tetragonal NiRuScSi$_{2}$(100) surface (I-4m2, #119), 11.5 Å thick / optPBE-vdW (remark: doubtful: it includes the strain energy of another functional's geometry) / specific surface energy 2.12 J/m²